monoclinic Pb3S2I2 [C2/m]; DFT (r2SCAN); mean distance from Pb to its 3 nearest neighbours: 2.911 Å
Rb2SrPb2Se4 [C2/m]; DFT (r2SCAN); mean distance from Pb to its 3 nearest neighbours: 2.807 Å
Pb2Ti3O8 [C2/m]; hybrid DFT (HSE06); mean distance from Pb to its 3 nearest neighbours: 2.282 Å